Computed values

β-Si3N4, interstitial C (C_i), in the q = -2 charge state
functional: DFT-r2SCAN
distance between C and its 3rd closest Si neighbor: 1.83 Å
C–Si bond-stretching force constant k (3rd closest Si atom): 14.9 eV/Å²

OH-terminated α-cristobalite SiO2(101), 4.9 single SiOH/nm², reaction O-ZnCl* + Sb(SiMe3)3 → O-Zn(Sb(SiMe3)2)* + SiMe3Cl (ligand swap with a co-reactant; following O-H* + ZnCl2 → O-ZnCl* + HCl; the grafted Zn is bonded to one O and one OH of the surface), 1.63 nm² supercell
functional: r2SCAN+rVV10
remark: not checked against measurements
adsorption energy prior to reaction, negative for binding: -1.53 eV
reaction energy ΔE, separated reactants → separated products: -0.61 eV
E(separated products, best site found) − E(separated reactants): -0.73 eV
ΔE_rxn from the separated reactants to the adsorbed products, prior to desorption: -1.19 eV
energy cost of desorbing the gaseous product from the surface: 0.58 eV

cubic SrTiO3 (Pm-3m) with Sb on 12.5% of the Ti sites (2.1×10²¹ cm⁻³), periodic array of neutral dopants, at the undoped r2SCAN lattice, no spin-orbit coupling
functional: HSE06 on r2SCAN geometries
remark: this method missed its lab check; forms that distort the whole host were lower; the Fermi level is uncertain
height of the Fermi level above the valence band top: 3.982 eV

α-Al2O3 (space group No. 167), Si atom occupying an Al lattice site adjacent to interstitial H (Si_Al–H_i), total magnetic moment 1 μB for q = +1 and 0 μB for q = 0, metastable configuration at q = +1
functional: DFT-HSE06
remark: one charge is never the lowest (negative U)
(0/+1) thermodynamic transition level above the valence band edge: 4.08 eV
(0/+1) thermodynamic transition level below the conduction band edge: 4.04 eV

the reaction Rh(hfac)(CO)2* → Rh(hfac)(CO)* + CO* on Rh(111) precovered with 5.7 CO per nm², 1.57 nm² cell, hfac: hexafluoroacetylacetonate
functional: harmonic transition-state theory on RPBE//rev-vdW-DF2
remark: may be too fast, as any rise to the separated fragments isn't counted; the reactant is unbound in this method, so this means little
base-10 logarithm of the forward reaction rate constant in s⁻¹ at 200 °C: 13.0
base-10 logarithm of the forward reaction rate constant in s⁻¹ at 300 °C: 13.1
base-10 logarithm of the forward reaction rate constant in s⁻¹ at 400 °C: 13.1

otherwise pristine 2×1-reconstructed silicon (001) surface, band of the Si-H stretch of SiH bonded to two Si and Sn (one mode per cell) at the reacting site before the step H* + H* → H2(g) (at the two atoms of one dimer (Si-H and Sn-H)), 2.4 nm² surface cell
functional: r2SCAN+rVV10
remark: not checked against measurements
absolute IR intensity A per cell (E-field perpendicular to the surface): 9.9 km/mol

V_Si near the interface of HfO2 over SiO2 on Si0.5Ge0.5(001) biaxially strained to Si, 7.4 Å into the Si0.5Ge0.5 from interface 1, the upper (001) face of Si0.5Ge0.5 against SiO2, at a site bonded to 4 Si, Fermi level at the VBM of Si0.5Ge0.5, against Si
functional: DFT-HSE06
remark: one site in one model; the defect moves or rebonds away from this site; its rebonding leaves an atom further out short of a bond; not converged with the cell's size; not checked against measurements
E_form(q = +1): 2.78 eV

cubic Y2O3, Ge atom occupying an Y lattice site adjacent to interstitial H (Ge_Y–H_i), charge +1, spin 1/2, on the Y site with 6 O at a mean 2.28 Å, about C1 symmetry, nucleus: O with 1 H at 0.98 Å and 3 Y at 2.25 to 2.38 Å, 3.07 Å from the atom with the most spin
functional: r2SCAN on HSE06 geometries
remark: this charge is never the stable one; in a test radical the isotropic part was over 25% off the all-electron value
¹⁷O A_iso: -36.9 MHz
anisotropic part b of the ¹⁷O hyperfine interaction (A∥ = a_iso + 2b): -11.0 MHz

bare Ru(0001), ordered monolayer of the carboxylic acid C7HF5O2 (R-COOH → RCOO* + ½ H2, R = pentafluorophenyl), 3.17 molecules per nm², 2 per cell
functional: r2SCAN+rVV10 on rev-vdW-DF2 geometries
remark: this kind of calculation missed its lab check; such changes were mostly too negative
Φ_coated − Φ_uncoated: -0.09 eV

otherwise uncovered (10-10) surface of InN, reaction Cl* + H* → HCl(g) (recombinative desorption) at two bonded surface atoms (In-Cl and N-H), 1.61 nm² supercell
functional: RPBE//r2SCAN+rVV10
remark: not checked against measurements
E_rxn to fully separated products: 2.67 eV
reaction energy with products still adsorbed: 2.61 eV
energy cost of desorbing the gaseous product from the surface: 0.06 eV

O vacancy near the interface of SiO2 on the ±c polar faces of 4H-SiC, 0.4 Å into the amorphous SiO2 from interface 2, the C face, (000-1), of 4H-SiC against SiO2, total charge 0, reaction: Si-C + NH3 → Si-NH2 + H-C
functional: r2SCAN+rVV10
remark: one path at one site in one model; an end point may not be fully relaxed; not checked against measurements
reaction energy (negative = exothermic): -0.87 eV

diffusion of the pair of substitutional Cl and a vacancy on Si sites in bulk NiSi2
functional: RPBE
remark: the same calculation in r2SCAN missed its lab check
activation energy for migration: 1.55 eV

melt-quenched amorphous InGaZnO4 (quench rate 3 K/ps), O atom (bonded to 2 Ga and 2 Zn; to 1 Ga and 2 Zn without the defect; 2.96 Å from the defect) at interstitial H (charge +1; as a hydroxyl; nearest metals Ga at 2.2 Å, Zn at 2.4 Å, Zn at 2.4 Å, Zn at 2.5 Å and In at 2.7 Å)
functional: DFT-r2SCAN
remark: such values missed their lab check; a learned potential made the glass
oxygen-17 quadrupolar coupling C_Q: 4.09 MHz
quadrupolar asymmetry parameter ηQ: 0.27

an O vacancy near the interface of La-doped HfO2/SiO2 on Si(001), 1.0 Å into the amorphous HfO2 from interface 2, the first interface of SiO2 with HfO2, total charge +1, reaction: H in the O vacancy → the vacancy + H on a nearby anion
functional: HSE06 + transition-state theory with a kT/h prefactor
remark: one path at one site in one model; an end point may not be fully relaxed; may include a change elsewhere in the stack; not checked against measurements
base-10 logarithm of the reverse rate constant (s⁻¹) including zero-point energy at 125 °C: 6.4
base-10 logarithm of the reverse rate constant (s⁻¹) including zero-point energy at 400 °C: 9.3

gaseous MoCpMe(CO), name: carbonyl(cyclopentadienyl)(methyl)molybdenum
functional: binary-encounter-Bethe (BEB) theory on G0W0 levels//ωB97X-D3(BJ)
remark: not checked against measurements; a ground state's spin is unsure
total electron-impact ionization cross section at 8 eV: 0.299 Å²
total electron-impact ionization cross section at 10 eV: 1.36 Å²
total electron-impact ionization cross section at 12 eV: 2.93 Å²
total electron-impact ionization cross section at 15 eV: 5.64 Å²
total electron-impact ionization cross section at 20 eV: 10.9 Å²
total electron-impact ionization cross section at 30 eV: 18.3 Å²

tetragonal Al3 Zr1 (space group No. 139), unsupported (101) film with a thickness of 1.22 nm, made, D0₂₃, 25 atomic layers, symmetric Al termination, cleaved 0.49 Å above the next Al plane
functional: PBEsol on rescaled r2SCAN geometries
remark: this method missed its lab check on elements' work functions
WF: 4.64 eV

tetragonal SrTiO3 (space group No. 140), Os atom occupying a Ti lattice site (Os_Ti), charge 0, spin 1, about C1 symmetry, nucleus: O with 1 Ti at 1.93 Å, 1 Os at 2.00 Å and 4 Sr at 2.72 to 2.81 Å, 2.0 Å from the atom with the most spin
functional: DD-PBE0 on HSE06 geometries
remark: some of the distortion may be the host's own
¹⁷O A_iso: -0.16 MHz
anisotropic part b of the ¹⁷O hyperfine interaction (A∥ = a_iso + 2b): -3.30 MHz
¹⁷O nuclear quadrupole coupling e²Qq/h: -3.93 MHz
site spin magnetisation (Voronoi-cell integration): 0.052 electrons

FeCl2(CO)2 → FeCl(CO)2 + Cl (gas phase)
functional: CCSD(T)//ωB97X-D3(BJ)
remark: not checked against measurements; a ground state's spin is unsure
D_0: 3.50 eV

reaction NiCp2* + O* → Ni(Cp)* + cyclo[CH(O)CHCHCHCH]* on Ni(111)
functional: optB88-vdW//rev-vdW-DF2
remark: this method puts whole depositions too far uphill
energy of reaction with all species adsorbed separately: -0.79 eV

amorphous oxide of In and Ga in the atomic ratio 1:5, hydroxyl's O at interstitial H (charge -1; with two electrons trapped on metals)
functional: r2SCAN ΔSCF
remark: a learned potential made the glass; without the cell's charged background, about 0.2 eV higher per unit of positive charge; some sites may ionize in a larger cell; some sites aren't minima in HSE06; most sites include a lasting rearrangement of the glass; most sites are probably less stable than at charge +1
ΔEB(O 1s) relative to the O average in the defect-free film (mean of 33 sites): 0.83 eV
O 1s BE shift vs. the defect-free film's O mean (lowest of 33 sites): 0.16 eV
O 1s chemical shift with respect to the average O 1s binding energy in the defect-free film, highest of 33 sites: 1.94 eV
ΔEB(O 1s) relative to the O average in the defect-free film (mean of the 11 sites coordinated to 2 Ga): 0.97 eV
ΔEB(O 1s) relative to the O average in the defect-free film (mean of the 4 sites coordinated to 3 Ga): 1.17 eV
mean O 1s binding-energy shift of the 12 sites coordinated by 1 In and 1 Ga, referenced to the mean for O in the defect-free film: 0.62 eV

bixbyite In2O3 (space group Ia-3), Zn on In's site next to interstitial F, in its lowest form at each charge
functional: DD-r2SCAN
remark: the pair may not be bound; not checked against measurements
algebraically smallest eigenvalue of Pij, the elastic dipole tensor, in the -2 charge state with EF at the valence-band edge (positive if the crystal expands): 1.6 eV
middle of the three eigenvalues of the elastic dipole P, charge state q = -2, Fermi level pinned at the VBM, P > 0 for expansion: 5.1 eV
P1 in the -2 charge state for EF = Ev (elastic dipole principal values ordered P1 ≥ P2 ≥ P3, positive for dilatation of the crystal): 6.6 eV

the reaction SiH2I2* → SiHI2* + H* on Co/Si-terminated CoSi(100) precovered with 3.4 CH2CHCH2 per nm², 1.17 nm² cell
functional: optB88-vdW//rev-vdW-DF2
remark: the same calculation in rev-vdW-DF2 missed its lab check on clean surfaces' barriers; the layer rearranges into a higher form than its reference, and a lower one may exist; the clean surface's value is doubtful
change in transition-state energy from the clean surface, with both energies relative to the gas: 0.42 eV

reaction SiH3Cl* → SiH3* + Cl* on Si-terminated PtSi(011) (axes b < a < c) precovered with 17.7 Pt per nm², supercell area of 1.58 nm²
functional: rev-vdW-DF2
remark: this method missed its lab check on clean surfaces' barriers; the path may rise further; only an estimate, as no saddle converged; further bonds break past the saddle; the top lies below the separated reactants or products
TS energy vs. gas-phase reactant: -0.60 eV

amorphous mixed oxide of indium, gallium and zinc in the atomic proportions 3:2:1, O atom (bonded to 2 In and 1 Ga; 3.01 Å from the defect) at interstitial H (charge +1; as a hydroxyl; nearest metals Ga at 2.4 Å, In at 2.5 Å, In at 2.8 Å, In at 2.9 Å and In at 3.0 Å)
functional: DFT-r2SCAN
remark: such values missed their lab check; a learned potential made the glass
oxygen-17 quadrupolar coupling C_Q: 4.64 MHz
quadrupolar asymmetry parameter ηQ: 0.65